Calculated properties

ωB97M-V with measured sublimation enthalpies and rev-vdW-DF2's formation energy of the solid gives the reaction CoCp(CO)2(g) + 16/7 Al(CH3)3(g) → CoAl(s) + 9/7 Al(CH3)2Cp(g) + 2 CO(g) + 20/7 CH4(g) (remark: this method missed its lab check) a reaction enthalpy at 298 K of -2.58 eV.
DFT-r2SCAN predicts that MoSi2 (I4/mmm, tetragonal) (C11b structure, in tension along [111], other stresses relaxed) (remark: past the first instability in r2SCAN) has a relative change in volume ΔV/V0 under 18.8% tensile strain of 13.6 % and a relative change in volume ΔV/V0 under 20% tensile strain of 14.5 %.
r2SCAN+rVV10 predicts that antipolar Pbca-Hf0.5Zr0.5O2 with 6.25% of the host cations replaced by aluminum and 1.56% of the oxygen sites left vacant to compensate (stress-free, one quasi-random Hf15Zr15Al2O63 cell) has an ECN of O of 3.3 and an average bond length lav of O of 2.117 Å.
DFT-r2SCAN gives AlN (P6_3mc, hexagonal) (wurtzite structure, in shear on (11-20) along [0001], other stresses relaxed) (remark: past the first instability in r2SCAN; on a coarse k-mesh that may miss the band edges) a band gap at the r2SCAN maximum stress of 3.55 eV.